First-principles data

| formula | symmetry | case | theory | remark | result |
|---|---|---|---|---|---|
| AlFeMn | P4/nmm | - | r²SCAN | - | K0 108 GPa |
| K3BiTe3 | P213 | - | r2SCAN+rVV10 | - | E_form -0.95 eV atom⁻¹ |
| CdAsP | Pna21 | - | r²SCAN | - | K0 55 GPa |
| LiLa2ReO6 | P21/c | - | r2SCAN+rVV10 | - | max. atomic moment 0.84 μB; magnetisation μ0M 0.00 T; energy change from FM to the most stable non-FM ordering -4 meV per magnetic atom |
| PtCs2C2 | P-3m1 | - | HSE | - | calculated lowest direct bandgap 2.00 eV; calculated Eg (with SOC) 1.53 eV |
| RuBi2Ba3O9 | P-1 | - | r2SCAN+rVV10 | - | E_form -2.10 eV atom⁻¹ |
| HgAu2Ca2 | P4/mbm | - | r2SCAN+rVV10 | - | ρ 9.42 g/cc; energy relative to competing phases 5 meV per atom; atomisation energy per atom 3.28 eV atom⁻¹; electronic density of states at the Fermi level N(EF) 0.53 per eV per atom |
| FeBaF4 | Cmc21 | - | r2SCAN+U | - | net spin moment 0.00 μB per atom |
| IrSi7O16 | C2 | - | r²SCAN | the magnetic order is undecided | max. atomic moment 1.25 μB; magnetisation μ0M 0.10 T; energy change from FM to the most stable non-FM ordering 0.0 meV per magnetic atom |
| ZnCu3Mg2 | P-3m1 | - | r2SCAN+rVV10 | 78% if the elements aren't told apart | area fraction of the dominant facet family in the Wulff shape 43 % |
| Sn2Sm2O7 | P21/c | - | r²SCAN | 4f moments left out | net spin moment 0.00 μB per atom |
| HfTi2N | Cmmm | (100) surface | RPBE | - | DFT (RPBE) adsorption energy for H* -1.043 eV |
| Sb7AsF40 | P-1 | - | HSE | - | calculated Eg (with SOC) 6.03 eV |
| PtNi4U | F-43m | (110) surface plane | r²SCAN | on (110), O next to Ni and U, H to Ni | r2SCAN dissociative adsorption energy of H2O (adjacent fragments) -2.20 eV |
| Tm4Li3Te8 | P-3m1 | neutral Te vacancy (V(Te)), in the tellurium-rich limit | r2SCAN+rVV10 | - | E_f 1.54 eV |
| In4CdAs4Se | R3m | Cu interstitial defect (Cu(i)) | the study of a defect (r2SCAN+rVV10, against HSE06's band edges) | - | defect formation energy (DFE) with EF at the center of the band gap, under defect-favoring growth conditions 0.65 eV; midgap interstitial formation energy E_form relative to the elemental phase 0.65 eV |